Computed values

SnSiO<sub>4</sub> (space group C222<sub>1</sub>), (110) facet, 15.3 Å film
functional: r²SCAN
mean nearest-neighbour distance: 1.681 Å
separation of the film's two opposite outermost atomic planes: 13.21 Å
separation of the closest pair of atoms: 1.592 Å

orthorhombic platinum monosilicide, (010) facet, 7.3 Å film
functional: LDA
E<sub>vac</sub> − E<sub>F</sub>: 5.03 eV
measured: PtSi (Pnma): work function 5.4 eV (approximate mid-value of reported values)

WSiC<sub>2</sub> (space group P3m1), Al substitutional on Si (site 2 of 3), 1 in 12
functional: PET-MAD-S 1.6 (machine-learned potential)
ΔE<sub>sub</sub>: 0.29 eV

Al<sub>3</sub>As<sub>2</sub>Sb (space group Imm2)
functional: rSCAN
theoretical bandgap: 1.34 eV